Calculated properties

Crystal & Symmetry & System & Method & Remark & Result \\
\hline
SnSi13 & R3 & - & DFT-PBEsol & - & formation energy 0.03 eV/atom \\
SiGe & P63mc & at the lattice parameters of SiSn & GFN1-xTB (tight binding) & - & elastic constant C44 24.19 GPa; Poisson's ratio (Hill average) 0.313; longitudinal speed of sound in a polycrystal 5.638 km/s; transverse speed of sound in a polycrystal 2.943 km/s; elastic Debye temperature 324.7 K \\
WMoSe4 & - & sheet & DFT-PBE & - & electron affinity 3.62 eV \\
SnSiO4 & Cmmm & +0.75% biaxial strain in the (010) plane & DFT-PBEsol & - & volume 10.1 Å³/atom \\
Ti3Mn3Sn2 & P-6m2 & - & revPBE & doubtful & density of states within about 0.2 eV of the Fermi level 1.187 states/eV per atom; spin polarisation near the Fermi level -25.53 %; largest spin moment on one atom 2.764 μB \\
Ag2BrI & C2/m & +3.6% shear deformation between [010] and [100] & DFT-PBE & - & energy relative to the unstrained cell 1.021 meV/atom; shear stress 0.330 GPa \\
Ba2SnVO6 & P4/mmm & - & DFT-PBE & - & net magnetic moment 0.10 μB/atom \\
molybdenum(IV) selenide & - & sheet, uniaxially strained by +1% along a shortest lattice vector, transverse dimensions unchanged & DFT-PBEsol & - & energy relative to the unstrained cell 1.052 meV/atom; uniaxial stress, positive in tension 1.140 N/m \\
ScGaO3 & R3c & - & DFT-HSE06 & - & calculated smallest direct gap 5.259 eV \\
WC-type tantalum mononitride & - & - & DFT-PBE & - & elastic constant C33 806.8 GPa; elastic constant C44 233.8 GPa \\
Li3Ag & Fm-3m & - & DFT (LDA) & - & density of states within about 0.2 eV of the Fermi level 0.379 states/eV per atom; mean Fermi velocity 7.321 10⁵ m/s \\
ScAgSe2 & R3m & - & DFT-PBEsol & - & mean electron effective mass 0.61 m_e \\
silver cobaltite & R-3m & at the lattice parameters of NaCoO2 & WC & - & calculated band gap 0.25 eV \\
NaLuTi2O6 & Amm2 & under an applied pressure of 7.5 GPa & WC & - & calculated band gap 2.19 eV \\
Hf3NbFe8 & P3m1 & spin polarisation off & DFT-r2SCAN & - & density of states within about 0.4 eV of the Fermi level 1.382 states/eV per atom; energy relative to the ferromagnetic start 514.3 meV per Fe atom \\
Ca4RuMnO8 & P4/mmm & - & PBE+U & - & formation energy -2.64 eV/atom \\
AgCoSiO4 & C2221 & - & DFT-r2SCAN & - & net magnetic moment 0.00 μB/atom \\
AgCu2Sn & Pm & uniaxial [001] strain of +3.6% & DFT-r2SCAN & - & volume 16.0 Å³/atom \\
Mn2FeVO6 & P4/mmm & - & DFT-PBEsol & - & volume 10.2 Å³/atom \\
Fe2Co3PtNi6 & Pm & +2% biaxial strain in the (010) plane & optB88-vdW & - & net magnetic moment 1.19 μB/atom \\
ScTeCl & - & sheet & DFT-PBEsol & - & lowest optical phonon at the zone centre (negative if imaginary) 31.77 cm⁻¹ \\
LaAgTi2O6 & P4/mmm & +3.6% equibiaxial strain in (001) & DFT-PBE & - & volume 12.5 Å³/atom \\
titanium(IV) sulfide & P-3m1 & +0.5% equibiaxial strain in (0001) & GFN1-xTB (tight binding) & doubtful: it relaxed to a cell whose proportions differ from the given one's by over 8% & density of states within about 0.2 eV of the Fermi level 0.379 states/eV per atom; mean Fermi velocity 0.994 10⁵ m/s; energy relative to the unstrained cell 0.429 meV/atom; mean in-plane stress, positive in tension 0.618 GPa \\
GeS2O6 & P21/c & - & PBE+D3(BJ) & - & calculated smallest direct gap 3.324 eV \\